First-principles data

Calculations on YbAl2C2 (space group P-3m1) with r²SCAN (remark: the magnetic order is undecided) yield a largest atomic magnetic moment of 0.20 μ_B, a magnetization of 0.03 T, an abs(P(E_F)) of 82 % and an E(lowest non-FM order) − E(FM) of 1 meV per magnetic atom. Calculations on AlV3C (space group Pm-3m, #221) with PBEsol (remark: the magnetic order is undecided) yield a largest atomic magnetic moment of 0.32 μ_B, a magnetization of 0.00 T, an abs(P(E_F)) of 0.0 % and an E(lowest non-FM order) − E(FM) of -3 meV per magnetic atom.